Simulation summary

| Crystal | Symmetry | Case | Theory | Result |
|---|---|---|---|---|
| ScMg$_3$AlO$_6$ (scandium magnesium aluminum oxide) | R3m | - | DFT-PBEsol | formation energy from the elements -3.00 eV per atom |
| BaSr3O8 | Pmm2 | - | DFT-HSE06 | optical reflectance for 589 nm light 6.030 %; n at 589 nm 1.651; extinction coefficient k at 589 nm 0.000; n at 193 nm 1.805; extinction coefficient k at 193 nm 0.164 |
| intermetallic ZrVCu$_2$Sn$_4$ | P4mm | with the lattice vectors of ZrVCu$_2$Ge$_4$ | PET-OMat-S (machine-learned potential) | stiffness matrix element C44 96.99 GPa; VRH Poisson's ratio 0.374; polycrystalline longitudinal sound velocity 5.829 km/s; polycrystalline transverse sound velocity 2.612 km/s; Debye temperature Θ$_D$ from the average sound velocity 352.3 K |
| Ba2ZrO2Se2 | I4/mmm | - | mBEEF | formation energy from the elements -2.75 eV per atom |
| NbMo2Se4Te2 | P3m1 | - | rev-vdW-DF2 | cell parameter a 3.380 Å; lattice constant c 20.98 Å; density 6.846 g/cm³; average distance from each atom to its closest neighbor 2.635 Å |
| Ti$_2$TaVN$_2$ (titanium tantalum vanadium nitride) | P4mm | -1.5% biaxial strain parallel to (100) | PET-OMat-S (machine-learned potential) | E(ε) − E(0) 5.460 meV/atom; mean in-plane stress (negative in compression) -4.631 GPa |
| intermetallic Au$_2$NiSn | P4/nmm | - | DFT-PBEsol | min. optical phonon freq. at Γ (imag. as negative) 24.95 1/cm |
| Cu3Au-type PtNi$_3$ | - | - | DFT (LDA) | V/N 11.3 Å3/atom |
| RbKSe$_5$ (rubidium potassium selenide) | Cm | - | N12 | m$_h$* (harmonic average over directions) 0.543 m₀ |
| MgPb$_3$Se$_2$Te$_2$ | Cmmm | - | DFT-PBEsol | formation energy from the elements -0.55 eV per atom |
| C$_3$H$_8$ClNO$_4$ | P2$_1$/c | - | PBEsol+D3(BJ) | theoretical E$_g$ 6.34 eV |
| CuMnO$_2$ (copper manganese oxide) | P$\bar{1}$ | +1% biaxial strain parallel to (001) | DFT-r2SCAN | electron effective mass 1.04 m₀ |